DFT results

At the r2SCAN ΔSCF on r2SCAN+rVV10 geometries level, a C atom (bonded to H and 2 C; one of 4 alike) of intact adsorbed benzotriazole on amorphous HfO2 with 6.7 OH groups/nm² (0.84 nm⁻² coverage) (remark: not checked against measurements; one small patch, and a learned potential made the glass) shows a core-level C 1s binding-energy shift (relative to C bonded to H and 2 C in gaseous benzotriazole, a mean over 4 such atoms) of -0.77 eV, an initial-state part of the C 1s shift (relative to C bonded to H and 2 C in gaseous benzotriazole, a mean over 4 such atoms) of 0.43 eV and a final-state (screening) part of the C 1s shift (relative to C bonded to H and 2 C in gaseous benzotriazole, a mean over 4 such atoms) of -1.20 eV.
At the LDA level, Ca-Hf co-doped wurtzite Al0.67Sc0.33N with 8.33% Ca and 8.33% Hf on the cation sites (zero external stress, single Al24Sc16Hf4Ca4N48 SQS cell, concerted ferroelectric switching via layered hexagonal geometry) (remark: not checked against measurements) shows an energy of the switched state referenced to the as-built state, dopants staying on the same sites of 7.5 meV per formula unit and a Psp (half the switching charge along c) of 64.7 μC cm⁻².
At the r2SCAN+rVV10 level, the etch step (*Ge)2(*SiH)Ge• + XeF2(g) → (*Ge)2(*SiH)GeF + XeF(g) (the dangling bond taking F from XeF2) on (2×1)-reconstructed Si0.5Ge0.5(100) surface with each dimer atom terminated by one hydrogen atom (1.22 nm² surface cell) (remark: not checked against measurements; one random arrangement of the alloy; other bonds change too) shows a ΔE (separated reactants → adsorbed products) of -5.43 eV.
At the LAK on r2SCAN geometries level, GaSb:Si (F-43m, [Si] = 1.1×10²¹ cm⁻³, 6.25% of the Sb sublattice) (neutral dopant repeated periodically, cell clamped at the dopant-free r2SCAN+rVV10 lattice, SO coupling ignored) (remark: not checked against measurements) shows an energy separation of the L valley from the lowest conduction band minimum in the undoped crystal of 0.132 eV, a doping shift ΔEL − ΔEc of the CB valley at L relative to the band edge of -0.013 eV, an EΔ − E_CBM (undoped, valley at k = 0.81 kX) of 0.467 eV and a doping-induced shift of the conduction band valley at 0.81 of the way from Γ to X relative to the band edge of -0.018 eV.